Simulation summary

r2SCAN+rVV10 predicts that Tl2PdTe2 (Pbam) has a density of 8.77 g cm⁻³, an E_compound − E_competing phases of 10 meV atom⁻¹, an atomisation energy per atom of 3.19 eV/atom and a density of states at the Fermi level of 0.14 per eV per atom.
r2SCAN+rVV10 gives Bi2CrS4 (C2/m) a density of 6.63 g cm⁻³, an E_compound − E_competing phases of 44 meV atom⁻¹, an atomisation energy per atom of 3.63 eV/atom and a density of states at the Fermi level of 0.08 per eV per atom.
r2SCAN+rVV10 predicts that CsCuTe4 (P2_12_12_1) has a density of 5.61 g cm⁻³, an E_compound − E_competing phases of 2 meV atom⁻¹ and an atomisation energy per atom of 2.91 eV/atom.
r2SCAN predicts that ScMoSbO6 (P-1) has a density of 3.43 g cm⁻³, an E_compound − E_competing phases of 18 meV atom⁻¹ and an atomisation energy per atom of 5.66 eV/atom.
r2SCAN gives Pd5Si2F2 (P2_1) a density of 7.20 g cm⁻³, an E_compound − E_competing phases of 82 meV atom⁻¹, an atomisation energy per atom of 4.78 eV/atom and a density of states at the Fermi level of 0.23 per eV per atom.
r2SCAN gives Sr5GeAs2 (C2/c) (ISPIN = 1) a density of 4.09 g cm⁻³ and an atomisation energy per atom of 3.40 eV/atom.
r2SCAN+rVV10 predicts that Cu3Sn2O5 (P1) has a density of 6.30 g cm⁻³, an E_compound − E_competing phases of 232 meV atom⁻¹ and an atomisation energy per atom of 4.46 eV/atom.
r2SCAN+rVV10 predicts that SnC (tin carbide) (P2_1/m) has a density of 5.01 g cm⁻³, an E_compound − E_competing phases of 60 meV atom⁻¹, an atomisation energy per atom of 5.53 eV/atom and a density of states at the Fermi level of 0.11 per eV per atom.
r2SCAN predicts that Co2GaB (P-6m2) has a density of 8.10 g cm⁻³, an atomisation energy per atom of 4.68 eV/atom and a density of states at the Fermi level of 0.498 per eV per atom.
r2SCAN predicts that Cr2NiIn (C2/m) has a density of 7.66 g cm⁻³, an E_compound − E_competing phases of 32 meV atom⁻¹, an atomisation energy per atom of 3.59 eV/atom and a density of states at the Fermi level of 0.31 per eV per atom.
r2SCAN gives GaSiBO5 (Pnma) a density of 4.14 g cm⁻³, an E_compound − E_competing phases of 92 meV atom⁻¹ and an atomisation energy per atom of 5.99 eV/atom.
r2SCAN+rVV10 predicts that Bi3GaTe6 (C2/m) has a density of 6.93 g cm⁻³, an E_compound − E_competing phases of 43 meV atom⁻¹ and an atomisation energy per atom of 2.82 eV/atom.